compound, symmetry, case, method, result
Na2LiCa6N3Se3, C2/m, "+3% biaxial strain in (100), no Poisson relaxation", DFT-r2SCAN, calculated minimum direct energy gap 1.206 eV
TiBiO3, Pm-3m, -, DFT-PBEsol, "Poisson's ratio (Hill) 0.388; speed of sound (longitudinal, polycrystalline) 5.523 km/s; polycrystalline transverse sound velocity 2.363 km/s; Debye temperature (elastic) 346.8 K"